Calculations on interstitial copper (Cu(i)) in sapphire (aluminum(III) oxide) (net magnetization 1 μB (q = +2), 0 μB (q = +1)) with HISS (remark: such values missed their lab check) yield a free-to-bound emission linewidth at 0 K (electron capture in charge state +2) of 0.85 eV and an emission FWHM at 0 K for hole capture in charge state +1 of 0.79 eV.
With r²SCAN, we obtain for a zirconium–zirconium defect pair (Zr(Hf)–Zr(Hf)) in baddeleyite-type hafnium(IV) oxide (net magnetization 0 μB (q = 0), 1 μB (q = -1)) (remark: one charge would lose its carrier to a band; the host also self-traps holes; such values missed their lab check) an emission FWHM at 0 K for hole capture in charge state -1 of 0.51 eV.
With HISS, we obtain for a vacancy–oxygen defect pair (Vac(Ga)–O(N)) in gallium mononitride (net magnetization 1 μB (q = +1), 2 μB (q = 0)) (remark: the spin is unsure; may be a broken-symmetry spin state; such values missed their lab check) a free-to-bound emission linewidth at 0 K (electron capture in charge state +1) of 0.41 eV and an emission FWHM at 0 K for hole capture in charge state 0 of 0.44 eV.
Calculations on a vacancy of C in 3C-SiC [F-43m] (net spin 0 μB at charge +2 and 1 μB at charge +1) with HISS (remark: such values missed their lab check) yield an emission FWHM at 0 K for hole capture in charge state +1 of 0.45 eV.